Simulation summary

According to r2SCAN ΔSCF on r2SCAN+rVV10 geometries, a C atom (in C6H18N3Ti; bonded to 3 H and N; one of 6 alike) of the adsorbed product of the step O-H* + Ti(NMe2)4 → O-Ti(NMe2)3* + HNMe2 on Si₀.₅Ge₀.₅(100) with every Si–Ge dimer saturated by OH (on Si) and H (on Ge), adjacent dimers in a row oppositely oriented (areal coverage of 0.82 per square nanometer) (remark: its lab check passed, but had no case like this; one random arrangement of the alloy; the product may have lower forms) has a C 1s binding energy (referenced to the vacuum level of the adsorbate-free surface, calibrated to one measured line) of 290.11 eV.
At the r2SCAN ΔSCF on r2SCAN+rVV10 geometries level, a C atom (bonded to 3 C and Ru; one of 2 alike) of intact adsorbed Ru(EtCp)2 on hydroxyl-covered monoclinic ZrO₂(1̄11) with a bridging OH density of 4.5 × 10¹⁴ cm⁻² (areal coverage of 0.75 per square nanometer) (remark: its lab check passed, but had no case like this) shows a C 1s binding energy (referenced to the vacuum level of the adsorbate-free surface, calibrated to one measured line) of 289.58 eV.
According to r2SCAN ΔSCF on r2SCAN+rVV10 geometries, a C atom (bonded to 3 H and C) of intact adsorbed RuCpEt(CO)2 on hydroxylated monoclinic HfO2(-111), with 2.3 terminal OH and 2.3 bridging OH per nm² (coverage 0.76 per nm²) (remark: its lab check passed, but had no case like this) has a C 1s binding energy (referenced to the vacuum level of the adsorbate-free surface, calibrated to one measured line) of 289.71 eV.
According to HSE06 ΔSCF on r2SCAN+rVV10 geometries, a C atom (bonded to 2 H and 2 C) of intact adsorbed (3-aminopropyl)triethoxysilane on dried amorphous SiO2, with strained, exposed Si and 1.4 free OH per nm² (coverage 0.69 per nm²) (remark: its lab check passed, but had no case like this; one small patch, and a learned potential made the glass; the surface is metastable, as it has a lower form) has a C 1s binding energy (referenced to the vacuum level of the adsorbate-free surface, calibrated to one measured line) of 291.09 eV.
According to PBEsol ΔSCF on r2SCAN+rVV10 geometries, a C atom (in CO; bonded to O, and to Al of the surface) of reacted CO2 (split into O (on Al) and CO (on Al)) on adsorbate-free Al(111) (areal coverage of 0.91 per square nanometer) (remark: its lab check passed, but had no case like this; other products may be lower) has an EB(C 1s) (EF = 0, calibrated to one experimental line) of 285.84 eV.
According to RPBE ΔSCF on r2SCAN+rVV10 geometries, a C atom (bonded to 3 H and C; C-C 1.51 Å) of intact adsorbed (3-aminopropyl)triethoxysilane on adsorbate-free Ru(0001) (areal coverage of 0.63 per square nanometer) (remark: its lab check passed, but had no case like this; a charge-transfer final state, so the main line may lie higher) has an EB(C 1s) (EF = 0, calibrated to one experimental line) of 286.45 eV.
According to HSE06 ΔSCF on r2SCAN+rVV10 geometries, a C atom (in C6H18HfN3; bonded to 3 H and N; one of 6 alike) of the adsorbed product of the step S-H* + Hf(NMe2)4 → S-Hf(NMe2)3* + HNMe2 on Ge(100)-(2×1) with every dimer capped by one SH and one H, the SH groups aligned on one side of the row (areal coverage of 0.78 per square nanometer) (remark: its lab check passed, but had no case like this; the product may have lower forms) has a C 1s binding energy (referenced to the vacuum level of the adsorbate-free surface, calibrated to one measured line) of 290.85 eV.
At the r2SCAN ΔSCF on r2SCAN+rVV10 geometries level, a C atom (bonded to 3 H and Zn) of intact adsorbed ZnMe2 on adsorbate-free Mo(110) (areal coverage of 0.89 per square nanometer) (remark: its lab check passed, but had no case like this; at best metastable, as a reacted form is lower) shows an EB(C 1s) (EF = 0, calibrated to one experimental line) of 283.25 eV.
At the r2SCAN ΔSCF on r2SCAN+rVV10 geometries level, a C atom (in C2CoNO3; bonded to O and Co) of reacted Co(CO)3(NO) (split into C2CoNO3 (on Ir) and CO (on Ir)) on bare Ir(111) (coverage 0.98 per nm²) (remark: its lab check passed, but had no case like this; other products may be lower) shows an EB(C 1s) (EF = 0, calibrated to one experimental line) of 285.59 eV.
According to PBEsol ΔSCF on r2SCAN+rVV10 geometries, a C atom (in C2H7O3Sn; bonded to 3 H and O; one of 2 alike) of the adsorbed product of the step O-Sn(OMe)3* + H2O → O-Sn(OH)(OMe)2* + MeOH (earlier: Sn(OMe)4 monomer binds at O-H and loses OMe as MeOH) on hydroxylated w-ZnO(0001) with a bridging OH coverage of 5.6 nm⁻² (areal coverage of 0.92 per square nanometer) (remark: its lab check passed, but had no case like this; the slab has an unscreened polarization field; the slab's own field lowers the top's lines by roughly 0.2 eV against the substrate's; the product may have lower forms) has a C 1s binding energy (referenced to the vacuum level of the adsorbate-free surface, calibrated to one measured line) of 289.35 eV.
According to PBEsol ΔSCF on r2SCAN+rVV10 geometries, a C atom (in C5H12CuNO; bonded to 2 H, N and C) of the adsorbed product of the step Si-H* + Cu(dmap)2 → Si-Cu(dmap)* + Hdmap (dmap = 1-dimethylamino-2-propoxo) on H-covered Si(100)-p(2×1) with all dimers doubly occupied (one H per dimer Si) (areal coverage of 0.85 per square nanometer) (remark: its lab check passed, but had no case like this; the product may have lower forms) has a C 1s binding energy (referenced to the vacuum level of the adsorbate-free surface, calibrated to one measured line) of 290.37 eV.
At the r2SCAN ΔSCF on r2SCAN+rVV10 geometries level, a C atom (bonded to O and Co; one of 2 alike) of intact adsorbed CoCp(CO)2 on bare anatase TiO2(101) (coverage 0.86 per nm²) (remark: its lab check passed, but had no case like this; less sure, as electrons probably drifted into a level that the hole pulls down) shows a C 1s binding energy (referenced to the vacuum level of the adsorbate-free surface, calibrated to one measured line) of 292.71 eV.
At the PBEsol ΔSCF on r2SCAN+rVV10 geometries level, a C atom (bonded to 3 H, and to Al of the surface) of intact adsorbed GaMe3 on pristine surface of amorphous Al₂O₃ (areal coverage of 0.90 per square nanometer) (remark: its lab check passed, but had no case like this; one small patch, and a learned potential made the glass; partly dissociated, with a bond stretched by over 18%; at best metastable, as a reacted form is lower) shows a C 1s binding energy (referenced to the vacuum level of the adsorbate-free surface, calibrated to one measured line) of 289.74 eV.
According to PBEsol ΔSCF on r2SCAN+rVV10 geometries, a C atom (bonded to F and 2 C, and to Ga of the surface; one of 2 alike) of intact adsorbed hexafluorobutadiene on clean GaN(101̄0) (areal coverage of 1.01 per square nanometer) (remark: its lab check passed, but had no case like this) has a C 1s binding energy (referenced to the vacuum level of the adsorbate-free surface, calibrated to one measured line) of 291.09 eV.
At the HSE06 ΔSCF on r2SCAN+rVV10 geometries level, a C atom (in C2H5S; bonded to 3 H and C) of reacted EtSH (split into C2H5S (on La) and H (on O)) on clean hexagonal La₂O₃(0001) (areal coverage of 0.83 per square nanometer) (remark: its lab check passed, but had no case like this; other products may be lower; a little less sure, as it converged slowly) shows a C 1s binding energy (referenced to the vacuum level of the adsorbate-free surface, calibrated to one measured line) of 289.50 eV.
According to r2SCAN ΔSCF on r2SCAN+rVV10 geometries, a C atom (in C2H6GaO; bonded to 2 H, C and Ga) of the adsorbed product of the step O-GaEt2* + H2O → O-GaEt(OH)* + C2H6 (earlier: GaEt3 binds at O-H and loses Et as C2H6) on OH-terminated β-Ga₂O₃(010) with 5.8 terminal and 5.8 bridging hydroxyls per nm² (areal coverage of 0.73 per square nanometer) (remark: its lab check passed, but had no case like this; the product may have lower forms) has a C 1s binding energy (referenced to the vacuum level of the adsorbate-free surface, calibrated to one measured line) of 289.42 eV.